First-principles data

Cs2ThCl6 [P-3m1]; DFT-HSE06; high-frequency dielectric constant: 2.78; refractive index: 1.67; linear birefringence: 0.021; below-gap reflectance: 0.063; αe: 26.2 Å³ per formula unit
Sr3Cu2Fe2O5S2 [I4/mmm]; r²SCAN and PBEsol+U; high-frequency dielectric constant: 7.15; ε0 − ε∞: 15.4; refractive index: 2.67; linear birefringence: 0.101; below-gap reflectance: 0.208; αe: 32.3 Å³ per formula unit
VO2F [Pnma]; DFT-HSE06; high-frequency dielectric constant: 3.79; refractive index: 1.95; linear birefringence: 0.337; below-gap reflectance: 0.103; αe: 5.41 Å³ per formula unit
K2ZrGe2O7 [C2/c]; DFT-HSE06; high-frequency dielectric constant: 3.07; refractive index: 1.75; linear birefringence: 0.065; below-gap reflectance: 0.075; αe: 16.9 Å³ per formula unit
Cu2Sc2O5 [Pna21]; r²SCAN and HSE06; high-frequency dielectric constant: 4.34; ε0 − ε∞: 10.2; refractive index: 2.08; linear birefringence: 0.091; below-gap reflectance: 0.124; αe: 12.7 Å³ per formula unit
NiSnTeO6 [P-31c]; DFT-HSE06; high-frequency dielectric constant: 4.22; refractive index: 2.05; linear birefringence: 0.080; below-gap reflectance: 0.119; αe: 12.2 Å³ per formula unit
Cu2CdSiSe2S2 [C2]; DFT-r2SCAN; high-frequency dielectric constant: 7.55; ε0 − ε∞: 2.77; refractive index: 2.75; linear birefringence: 0.054; below-gap reflectance: 0.218; αe: 27.1 Å³ per formula unit
LaSF [P63/mmc]; DFT-r2SCAN; high-frequency dielectric constant: 5.21; ε0 − ε∞: 14.8; refractive index: 2.28; linear birefringence: 0.050; below-gap reflectance: 0.153; αe: 8.21 Å³ per formula unit [experimental value: LaSF (tetragonal, PbFCl type, P4/nmm): refractive index = 2.06 (least principal value, immersion)]